Calculated properties

At the PET-OMat-S (machine-learned potential) level, orthorhombic IrPt$_{2}$Ge (Fmmm, orthorhombic) shows a Hill-averaged shear modulus G$_{H}$ of 21.69 GPa, an E$_{Hill}$ of 62.99 GPa, a Poisson's ratio (Voigt–Reuss–Hill average) of 0.452, a polycrystalline longitudinal elastic wave velocity v$_{l}$ of 3.730 km/s, an isotropic aggregate V$_{S}$ of 1.104 km/s and a Debye temperature from elastic wave velocities of 151.0 K.
At the PET-OMAD-S (machine-learned potential) level, monoclinic Sr$_{6}$Te$_{2}$S$_{3}$Se (C2, monoclinic) shows a Hill-averaged shear modulus G$_{H}$ of 26.94 GPa, an E$_{Hill}$ of 66.37 GPa, a max. Γ phonon freq. (computed cell) of 223.0 cm⁻¹, a mixing energy relative to Sr$_{6}$S$_{5}$Se and Sr$_{6}$Te$_{5}$Se in the C2/m structure of 33.46 meV per atom, a Poisson's ratio (Voigt–Reuss–Hill average) of 0.232 and a polycrystalline longitudinal elastic wave velocity v$_{l}$ of 4.197 km/s.
At the PET-OMAD-S+D3(BJ) (machine-learned potential) level, tetragonal Al$_{2}$GaIn$_{3}$As$_{6}$ (P$\bar{4}$m2, tetragonal) shows a Hill-averaged shear modulus G$_{H}$ of 28.33 GPa, an E$_{Hill}$ of 74.14 GPa, a stiffness matrix element C11 of 111.1 GPa, a stiffness matrix element C12 of 29.99 GPa, a stiffness matrix element C13 of 52.33 GPa and a stiffness matrix element C33 of 88.79 GPa.
At the PET-MAD-S 1.6 (machine-learned potential) level, tetragonal GaCd$_{2}$CuTe$_{4}$ (I$\bar{4}$, tetragonal) shows a Hill-averaged shear modulus G$_{H}$ of 17.78 GPa, an E$_{Hill}$ of 47.06 GPa, a stiffness matrix element C11 of 59.57 GPa, a stiffness matrix element C12 of 37.64 GPa, a stiffness matrix element C13 of 37.25 GPa and a stiffness matrix element C33 of 56.99 GPa.
At the PET-MAD-S 1.6+D3(BJ) (machine-learned potential) level, NaAlP2SeS5 (P1) shows a Hill-averaged shear modulus G$_{H}$ of 17.47 GPa, an E$_{Hill}$ of 43.58 GPa, a max. Γ phonon freq. (computed cell) of 541.6 cm⁻¹, a mixing energy relative to NaAlP$_{2}$Se$_{6}$ and NaAlP$_{2}$S$_{6}$ in the C2 structure of 3.312 meV per atom and a Poisson's ratio (Voigt–Reuss–Hill average) of 0.248.
According to DFT-PBEsol, orthorhombic HgAg$_{2}$GeSe$_{2}$Te$_{2}$ (Fmm2, orthorhombic) has a Hill-averaged shear modulus G$_{H}$ of 13.73 GPa, an E$_{Hill}$ of 37.74 GPa, a Poisson's ratio (Voigt–Reuss–Hill average) of 0.375, a polycrystalline longitudinal elastic wave velocity v$_{l}$ of 3.232 km/s, an isotropic aggregate V$_{S}$ of 1.446 km/s and a Debye temperature from elastic wave velocities of 158.9 K.
According to SevenNet-l3i5 (machine-learned potential), IrGaGe (F-43m) has a Hill-averaged shear modulus G$_{H}$ of 8.52 GPa, an E$_{Hill}$ of 25.07 GPa, a stiffness matrix element C11 of 149.8 GPa, a stiffness matrix element C12 of 143.1 GPa, a stiffness matrix element C44 of 15.60 GPa and a Poisson's ratio (Voigt–Reuss–Hill average) of 0.471.
At the PET-OMAD-S (machine-learned potential) level, orthorhombic ordered CaAuAs$_{0.25}$P$_{0.75}$ (Fmm2, orthorhombic) shows a Hill-averaged shear modulus G$_{H}$ of 35.18 GPa, an E$_{Hill}$ of 90.75 GPa, a max. Γ phonon freq. (computed cell) of 332.7 cm⁻¹, a mixing energy relative to CaAuAs and CaAuP in the P$\bar{6}$m2 structure of 0.353 meV per atom, a Poisson's ratio (Voigt–Reuss–Hill average) of 0.290 and a polycrystalline longitudinal elastic wave velocity v$_{l}$ of 4.009 km/s.
At the PET-OMAD-S (machine-learned potential) level, trigonal Ta$_{2}$BaO$_{6}$ (P$\bar{3}$1m, trigonal) shows a Hill-averaged shear modulus G$_{H}$ of 42.78 GPa, an E$_{Hill}$ of 111.7 GPa, a stiffness matrix element C11 of 208.7 GPa, a stiffness matrix element C12 of 112.9 GPa, a stiffness matrix element C13 of 46.30 GPa and a stiffness matrix element C33 of 110.3 GPa.
At the PET-OMat-S (machine-learned potential) level, trigonal CaCsSbCl$_{6}$ (P312, trigonal) shows a Hill-averaged shear modulus G$_{H}$ of 4.20 GPa, an E$_{Hill}$ of 11.26 GPa, a stiffness matrix element C11 of 22.72 GPa, a stiffness matrix element C12 of 13.85 GPa, a stiffness matrix element C13 of 7.99 GPa and a stiffness matrix element C33 of 11.24 GPa.
At the PET-OMat-S (machine-learned potential) level, AuAgCuZn (F-43m) shows a Hill-averaged shear modulus G$_{H}$ of 17.10 GPa, an E$_{Hill}$ of 48.83 GPa, a stiffness matrix element C11 of 113.3 GPa, a stiffness matrix element C12 of 111.9 GPa, a stiffness matrix element C44 of 53.53 GPa and a Poisson's ratio (Voigt–Reuss–Hill average) of 0.428.
According to MACE-MPA-0 (machine-learned potential), Zr2PdAu3Al2 (P3m1) has a Hill-averaged shear modulus G$_{H}$ of 55.24 GPa, an E$_{Hill}$ of 145.6 GPa, a stiffness matrix element C11 of 202.6 GPa, a stiffness matrix element C12 of 111.6 GPa, a stiffness matrix element C13 of 77.49 GPa and a stiffness matrix element C33 of 262.2 GPa.